Simulation summary

B1WC predicts that MgBe3Se4 (space group No. 215) (biaxially strained by +3% in the (001) plane) has a calculated VBM–CBM gap of 3.29 eV.